Simulation summary

GGA-PBE gives ordered TiW0.5Mo0.5Al6 in I4/mmm an electronic DOS in a window of about ±0.4 eV centered on the Fermi energy of 0.342 states/eV per atom. rev-vdW-DF2 predicts that AsAl3B2N6 in P3m1 (at 1.5 GPa) (remark: doubtful) has an electronic DOS in a window of about ±0.4 eV centered on the Fermi energy of 0.231 states/eV per atom.